DFT results

Q: What does PW91 give for a (010) film of CoFe (about 10 Å thick ({110} on the underlying cubic axes), with Mn for the outermost Fe)?
A: The calculated energy gap is 0.00 eV.

Q: What does GGA-PBEsol give for galena (lead monosulfide)?
A: The bulk modulus K is 61 GPa.
Measurements on it find a bulk modulus of 52.9 GPa.

Task: estimate the PET-OMat-S (machine-learned potential) result for CuCo2 in P2/m (remark: without LO-TO splitting).
Answer: highest phonon wavenumber at q = 0 (without LO–TO splitting) 272 1/cm

Task: estimate the GGA-PBEsol result for the Te_S[0] defect in Zn4SSeTe2 in P-42m (calculated in a cell of 32 atoms).
Answer: calculated largest gap near EF 1.004 eV and calculated HOMO-LUMO gap 1.004 eV

Task: estimate the GGA-PBEsol result for a (010)-oriented MnP-type nickel monogermanide surface (film thickness 8.7 Å).
Answer: DOS near EF (about ±0.4 eV) 0.542 states/eV per atom

Q: What does PBE+D3 give for a neutral Cl-on-Ca antisite in CaCH2O3Cl in C2/m (32-atom cell, from the pure elements) (remark: doubtful: it includes the strain energy of another functional's geometry)?
A: The formation enthalpy is 10.55 eV.

Q: What does HSE give for a (110) film of SrTe (about 9 Å thick, with Ba for the outermost Sr)?
A: The CBM depth below vacuum is 2.12 eV.

Task: estimate the GGA-PBE result for the C_N defect in sinoite (disilicon dinitride oxide) (1 in every 12 substituted) (remark: doubtful).
Answer: substitution energy 3.51 eV

Q: What does DFT-LDA give for the V_Mg[0] defect in magnesium monoxide in Fm-3m (calculated in a cell of 32 atoms) (remark: doubtful: the moment doesn't fit the electron count, so bands are partly filled on this k-mesh)?
A: The total spin moment ms of the cell is 1.575 μ_B and the maximum spin magnetic moment on a single atom is 0.151 μ_B.

Q: What does r²SCAN give for a (11-20)-oriented In2NP surface in R3m (film thickness 5.7 Å)?
A: The calculated minimum direct band gap is 0.928 eV.

Q: What does MACE-MPA-0 (machine-learned potential) give for tetragonal platinous sulfide?
A: The G_Hill is 27.07 GPa, the Young's modulus (Voigt–Reuss–Hill average) is 75.56 GPa, the elastic constant C11 is 160.6 GPa, the elastic constant C12 is 58.71 GPa, the elastic constant C13 is 116.4 GPa and the elastic constant C33 is 280.6 GPa.

Task: estimate the r²SCAN+rVV10 result for the V_Mo[0] defect in AgMo2KC2 in P-6m2 (24 atoms per supercell, pure elements as reference) (remark: doubtful: it includes the strain energy of another functional's geometry).
Answer: formation enthalpy 2.35 eV